When the etch step (*Si)(*SiH)2SiH + F(g) → (*Si)(*SiH)2Si• + HF(g) (F• taking H) on (110)-oriented silicon in which every top surface atom carries one H atom (1.25 nm² slab model) is calculated with r²SCAN+rVV10 (remark: its k-points omit Γ, so the gap may be too wide), the vacuum-aligned HOMO level of the starting slab is -5.31 eV, the slab LUMO energy vs. vacuum before the reaction step is -3.23 eV, the highest occupied energy level of the slab relative to vacuum after the reaction step and removal of any gaseous product is -5.07 eV and the lowest unoccupied energy level of the slab relative to vacuum after the reaction step and removal of any gaseous product is -3.86 eV. When the etch step (*Ge)2(*GeH)Ge• + HF(g) → (*Ge)2(*GeH)GeF + H(g) (the dangling bond taking F from HF) on H-terminated Ge(100)-(2×1) (one H per dimer atom) (1.28 nm² slab model) is calculated with r²SCAN+rVV10 (remark: its k-points omit Γ, so the gap may be too wide), the vacuum-aligned HOMO level of the starting slab is -4.94 eV, the slab LUMO energy vs. vacuum before the reaction step is -4.19 eV, the highest occupied energy level of the slab relative to vacuum after the reaction step and removal of any gaseous product is -5.22 eV and the lowest unoccupied energy level of the slab relative to vacuum after the reaction step and removal of any gaseous product is -3.83 eV. We ran r²SCAN+rVV10 on the reaction NH3 → NH2* + H* (dissociative adsorption) on h-BN monolayer (lateral cell size 1.35 nm²) and found that its vacuum-referenced highest occupied level of the unreacted slab is -6.42 eV, its energy of the slab's lowest unoccupied state relative to the vacuum level before reaction is -0.83 eV and its Δμ$_{z}$ per cell at the TS relative to the surface before reaction (z along the outward normal) is 0.22 e Å. When the reaction B-O-H* + ZnEt2 → B-O-ZnEt* + C2H6 (next cycle's ligand exchange; following O-H* + BCl3 → O-BCl2* + HCl and then O-BCl2* + H2O → O-BCl(OH)* + HCl and then O-BCl(OH)* + H2O → O-B(OH)2* + HCl; the grafted B is bonded to one O of the surface) on SiO$_{2}$(101) (α-cristobalite, 4.9 single silanols/nm²) (lateral cell size 1.63 nm²) is calculated with r²SCAN+rVV10, the vacuum-referenced highest occupied level of the unreacted slab is -8.05 eV, the energy of the slab's lowest unoccupied state relative to the vacuum level before reaction is -1.42 eV and the Δμ$_{z}$ per cell at the TS relative to the surface before reaction (z along the outward normal) is 0.03 e Å. When the etch step (*N)(*O)2Si(NH2) + HF(g) + H2O(g) → (*N)(*O)SiF(NH2) + *OH + H2O(g) (HF breaking the Si-O back bond, with H2O as the proton's relay) on amorphous Si2N2O with 1.7 NH2, 3.4 OH and 3.4 NH per nm² (at the Si that starts bonded to O at 1.63, O at 1.64, N at 1.71 and N at 1.72 Å, whose 1.63 Å bond breaks, 1.18 nm² cell) is calculated with r²SCAN+rVV10 (remark: one patch of a glass that a learned potential made; one site of one small amorphous model; the surface is metastable, as it has a lower form), the vacuum-aligned HOMO level of the starting slab is -5.58 eV and the slab LUMO energy vs. vacuum before the reaction step is -1.15 eV. When the etch step (*F)(*O)3ZnF → the surface without it + ZnF2(g) (ZnF2 leaving; once the site has reacted with 2 HF) on wurtzite-phase ZnO (10$\bar{1}$0) surface without adsorbates (1.34 nm² slab model) is calculated with r²SCAN+rVV10, the vacuum-aligned HOMO level of the starting slab is -6.32 eV, the slab LUMO energy vs. vacuum before the reaction step is -5.06 eV, the highest occupied energy level of the slab relative to vacuum after the reaction step and removal of any gaseous product is -5.40 eV and the lowest unoccupied energy level of the slab relative to vacuum after the reaction step and removal of any gaseous product is -4.15 eV. When a neutral In atom on Si's site in (2×1) phase of H-capped Si(001) (lateral cell size 2.36 nm²) is calculated with r²SCAN+rVV10 (remark: its k-points omit Γ, so the gap may be too wide), the highest occupied level of the slab (with In in the fourth atomic layer (under a dimer row), relative to vacuum) is -4.97 eV, the lowest unoccupied level of the slab (with In in the fourth atomic layer (under a dimer row), relative to vacuum) is -4.84 eV and the highest occupied level of the slab (with In in the sixth atomic layer, relative to vacuum) is -4.95 eV. We ran r²SCAN+rVV10 on the reaction OH* + H2S → SH* + H2O (surface group's replacement) on InGaZnO$_{4}$ (amorphous, OH coverage 6.9 nm⁻²) (lateral cell size 1.16 nm²) (remark: one patch of a glass that a learned potential made; other bonds change too) and found that its highest occupied level of the slab relative to the vacuum level after the reaction and removal of any gaseous product is -6.36 eV, its slab LUMO energy relative to vacuum after the reaction step (any gaseous product removed) is -4.17 eV and its change in slab dipole per cell along the outward normal from before to after the step, once any volatile product has left is -0.12 e Å. When the etch step *NH + HCl(g) → Cl (on 1 Al) + *NH-H (HCl splitting its H-Cl bond) on F/H-terminated AlN(10$\bar{1}$0) (one F per surface Al, one H per surface N) (0.93 nm² slab model) is calculated with r²SCAN+rVV10, the vacuum-aligned HOMO level of the starting slab is -8.55 eV, the slab LUMO energy vs. vacuum before the reaction step is -3.28 eV and the transition-state shift in the cell's outward dipole moment, referenced to the surface before the step is -0.07 e Å. We ran r²SCAN+rVV10 on the etch step (*Ge)GeCl3 + HCl(g) → *GeH + GeCl4(g) (HCl breaking the last Ge-Ge back bond; once the site has reacted with 2 Cl2) on chlorine-passivated Si$_{0.5}$Ge$_{0.5}$(100)-2×1 surface with a single Cl bonded to every dimer atom (before its 2.57 Å bond breaks, the reacting Ge has bonded neighbors Cl at 2.17, 2.17, 2.18 Å and Ge at 2.57 Å, simulation cell area 1.22 nm²) (remark: includes the strain of a crowded layer; its k-points omit Γ, so the gap may be too wide; one random arrangement of the alloy) and found that its vacuum-aligned HOMO level of the starting slab is -6.58 eV and its slab LUMO energy vs. vacuum before the reaction step is -5.01 eV. We ran r²SCAN+rVV10 on the etch step (*C)3CH + CH3(g) → (*C)3C• + CH4(g) (CH3• taking H) on diamond(111) fully capped with H (one H per top C, 1.0 ML) (0.88 nm² slab model) (remark: its k-points omit Γ, so the gap may be too wide) and found that its vacuum-aligned HOMO level of the starting slab is -3.98 eV, its slab LUMO energy vs. vacuum before the reaction step is -0.59 eV and its highest occupied energy level of the slab relative to vacuum after the reaction step and removal of any gaseous product is -4.11 eV. We ran r²SCAN+rVV10 on the reaction O-H* + O-Mg(OH)* → (O)2Mg* + H2O (condensation; following O-H* + MgCp2 → O-Mg(C5H5)* + CpH and then O-Mg(C5H5)* + H2O → O-Mg(OH)* + CpH; the grafted Mg is bonded to one O and two OH of the surface) on hydroxylated Al$_{2}$O$_{3}$(0001) of the α phase, with 15.3 bridging OH groups per nm² (lateral cell size 1.37 nm²) and found that its vacuum-referenced highest occupied level of the unreacted slab is -5.52 eV, its energy of the slab's lowest unoccupied state relative to the vacuum level before reaction is -0.88 eV and its Δμ$_{z}$ per cell at the TS relative to the surface before reaction (z along the outward normal) is 0.35 e Å. When the etch step *Mg + *OH + HCl(g) + H2O(g) → *Mg-Cl + H2O(g) + H2O(g) (HCl turning OH into H2O, with H2O as the proton's relay) on MgO(111), hydroxylated, bridging OH at 13.1 per nm² (0.91 nm² slab model) is calculated with r²SCAN+rVV10, the vacuum-aligned HOMO level of the starting slab is -3.82 eV, the slab LUMO energy vs. vacuum before the reaction step is -0.60 eV, the highest occupied energy level of the slab relative to vacuum after the reaction step and removal of any gaseous product is -4.76 eV and the lowest unoccupied energy level of the slab relative to vacuum after the reaction step and removal of any gaseous product is -1.48 eV. When the reaction Te(C2H5)2(g) → TeC2H5* + C2H5* (dissociative adsorption; TeC2H5 goes to the As atom and C2H5 to the Al atom) at two bonded surface atoms (bare Al and bare As) on clean AlAs(110) (1.36 nm² cell) is calculated with r²SCAN+rVV10 (remark: its k-points omit Γ, so the gap may be too wide), the vacuum-referenced highest occupied level of the unreacted slab is -5.82 eV and the energy of the slab's lowest unoccupied state relative to the vacuum level before reaction is -3.97 eV. When the reaction Ga-N-H* + BCl3 → Ga-N-BCl2* + HCl (next cycle's ligand exchange; following N-H* + GaMe3 → N-GaMe2* + CH4 and then N-GaMe2* + NH3 → N-GaMe(NH2)* + CH4 and then N-GaMe(NH2)* + NH3 → N-Ga(NH2)2* + CH4; the grafted Ga is bonded to one N and one NH2 of the surface) on β-Si$_{3}$N$_{4}$(0001) surface with 6.0 NH$_{2}$/nm² and 6.0 NH/nm² (lateral cell size 1.50 nm²) is calculated with r²SCAN+rVV10, the vacuum-referenced highest occupied level of the unreacted slab is -4.48 eV, the energy of the slab's lowest unoccupied state relative to the vacuum level before reaction is -0.73 eV and the Δμ$_{z}$ per cell at the TS relative to the surface before reaction (z along the outward normal) is -1.42 e Å. When the etch step *AsH2 + *AsH → *As + AsH3(g) (AsH3 forming from AsH2 and a neighbouring AsH; once the site has reacted with 3 HBr) on clean In$_{0.5}$Ga$_{0.5}$As(110) (1.46 nm² slab model) is calculated with r²SCAN+rVV10 (remark: its k-points omit Γ, so the gap may be too wide; the alloy is an ordered stand-in; the initial surface may have a lower form), the vacuum-aligned HOMO level of the starting slab is -6.05 eV and the slab LUMO energy vs. vacuum before the reaction step is -4.38 eV. When the etch step *InCl + HCl(g) → *InCl-Cl + H (on 1 O) (HCl splitting its H-Cl bond; once the site has reacted with 1 HCl) on adsorbate-free bixbyite In$_{2}$O$_{3}$(111) (1.78 nm² slab model) is calculated with r²SCAN+rVV10, the vacuum-aligned HOMO level of the starting slab is -6.49 eV and the slab LUMO energy vs. vacuum before the reaction step is -5.08 eV. When the etch step (*Si)3CH + CH3(g) → (*Si)3C• + CH4(g) (CH3• taking H) on hydrogen-terminated 4H-SiC(000$\bar{1}$) with one C-H bond per top-layer C atom (0.98 nm² slab model) is calculated with r²SCAN+rVV10 (remark: on the hexagonally stacked one of this polytype's two terraces), the highest occupied energy level of the slab relative to vacuum after the reaction step and removal of any gaseous product is -4.19 eV, the lowest unoccupied energy level of the slab relative to vacuum after the reaction step and removal of any gaseous product is -3.00 eV and the dipole moment change Δμ$_{z}$ per cell (z pointing out of the surface, after minus before the step, any volatile product removed) is -0.06 e Å. We ran r²SCAN+rVV10 on the reaction SiCl4 → SiCl3* + Cl* (dissociative adsorption) on anatase TiO$_{2}$(101) without adsorbates (lateral cell size 1.16 nm²) and found that its vacuum-referenced highest occupied level of the unreacted slab is -7.85 eV, its energy of the slab's lowest unoccupied state relative to the vacuum level before reaction is -4.97 eV and its Δμ$_{z}$ per cell at the TS relative to the surface before reaction (z along the outward normal) is -0.22 e Å. When the reaction PH3(g) + Cl* → PH2* + HCl(g) (exchange with a surface group; the molecule's H atom bonds to the surface group's Cl atom, and the rest of the molecule stays on the surface) at a surface Ga atom on otherwise clean GaP(001)-2×4, mixed-dimer model (one P neighbour carrying H, 2.36 nm² slab cell) is calculated with r²SCAN+rVV10 (remark: its k-points omit Γ, so the gap may be too wide), the vacuum-referenced highest occupied level of the unreacted slab is -5.22 eV, the energy of the slab's lowest unoccupied state relative to the vacuum level before reaction is -3.76 eV and the highest occupied level of the slab relative to the vacuum level after the reaction and removal of any gaseous product is -4.90 eV. When the etch step HCl(g) → Cl (on 1 Ga) + H (on 1 O) (HCl splitting its H-Cl bond, starting over Ga and O) on β-Ga$_{2}$O$_{3}$(010) covered by 2.9 terminal F and 8.7 bridging F atoms per nm² (1.37 nm² slab model) is calculated with r²SCAN+rVV10 (remark: the surface is metastable, as it has a lower form), the vacuum-aligned HOMO level of the starting slab is -8.95 eV, the slab LUMO energy vs. vacuum before the reaction step is -5.68 eV and the transition-state shift in the cell's outward dipole moment, referenced to the surface before the step is 0.07 e Å. When the reaction O-AlEt2* + H2O → O-AlEt(OH)* + C2H6 (co-reactant's ligand exchange; following O-H* + AlEt3 → O-AlEt2* + C2H6; the grafted Al is bonded to one O and one OH of the surface) on hydroxylated monoclinic HfO2(-111), with 2.3 terminal OH and 2.3 bridging OH per nm² (1.31 nm² cell) is calculated with r²SCAN+rVV10, the vacuum-referenced highest occupied level of the unreacted slab is -5.92 eV, the energy of the slab's lowest unoccupied state relative to the vacuum level before reaction is -2.15 eV and the Δμ$_{z}$ per cell at the TS relative to the surface before reaction (z along the outward normal) is 0.21 e Å.